[r2SCAN+rVV10] Nb₃PoAt₇ (P3m1, trigonal): mean Bader basin volume (Nb) = 17.0 Å³, mean Bader basin volume (Po) = 36.8 Å³, mean Bader basin volume (At) = 42.3 Å³
[r2SCAN+rVV10] CdAg₂GeTe₄ (I4̄2m, tetragonal): bulk over shear modulus = 3.44, longitudinal sound speed = 3.27 km/s, transverse sound speed = 1.50 km/s, mean sound speed = 1.69 km/s, Debye temperature = 159 K, minimum lattice thermal conductivity = 0.35 W/(m K)
[r2SCAN+U] bismuth nickelate (R3, rhombohedral): resistivity times mean free path along worst axis = 112 ×10⁻¹⁶ Ω m², spin polarisation of current = 100 %
[r²SCAN] Pd2Ag5Ga (Pbam): mean interband ε2 from 800 to 2500 nm = 53
[r²SCAN] intermetallic Pd₈Ga₂Sn (C2/m, monoclinic): electrons per atom (filled shells, Pd 4d) = 9.3, band centre from the Fermi level (filled shells, Pd 4d) = -2.88 eV, electrons per atom (filled shells, Ga 4s) = 1.1, band centre from the Fermi level (filled shells, Ga 4s) = -7.13 eV, electrons per atom (filled shells, Ga 4p) = 2.0, band centre from the Fermi level (filled shells, Ga 4p) = -3.90 eV
[r²SCAN] Pr₃SiN₃Se₂ (R3̄, rhombohedral): nearest neighbours (Si–N) = 1.72 Å, nearest neighbours (Pr–N) = 2.32 Å, nearest neighbours (Pr–Se) = 2.99 Å
[r²SCAN] intermetallic PdAgAuSn₂ (P4/nmm, tetragonal): permittivity at 633 nm (ε1) = -22, permittivity at 633 nm (ε2) = 26
[r2SCAN+rVV10] strontium gold vanadium telluride (SrAuVTe₃) (P2₁/m, monoclinic): volume = 27 Å³/atom
[r²SCAN] Ti6NbIr5 (Cmmm): nearest neighbours (Ti–Ir) = 2.66 Å, nearest neighbours (Ti–Nb) = 2.69 Å
[r²SCAN] hafnium molybdenum carbide (HfMoC₂) (R3m, rhombohedral): electrons per atom (filled shells, Hf 5d) = 2.8, electrons per atom (filled shells, Mo 4d) = 4.9, band centre from the Fermi level (filled shells, Mo 4d) = -4.11 eV, electrons per atom (filled shells, C 2p) = 3.3, band centre from the Fermi level (filled shells, C 2p) = -4.28 eV
[r²SCAN] zinc gold oxide (ZnAu₂O₄) (I4₁/amd, tetragonal): r2SCAN gap without the coupling = 1.14 eV
[r2SCAN+rVV10] C6H38B2MgN18 (R-3): distance to the next valence band = 0.11 eV
[r2SCAN+rVV10] Pd2S3 (Pmmn): electron mass (along c) = 0.85 m_e, electron mass (along a) = 1.1 m_e, electron mass (along b) = 2.3 m_e
[r2SCAN+U] Sr₂NiSe₃O₉ (P1̄, triclinic): hole mass (at 17° from b) = 8.9 m_e, hole mass (at 14° from [111]) = 22 m_e, hole mass (at 19° from [10−1]) = 42 m_e
[r2SCAN+SOC] thallium iron chloride (Tl₃Fe₂Cl₉) (P3̄m1, trigonal): magnetic anisotropy constant = 0.041 MJ/m³, magnetic anisotropy energy = 0.044 meV per magnetic atom
[r²SCAN] MgZrZn17 (R3m): volume = 15 Å³/atom